With DFT-r2SCAN, we obtain for LaTh2 (P-3m1) a volume of 33.5 Å³ per atom.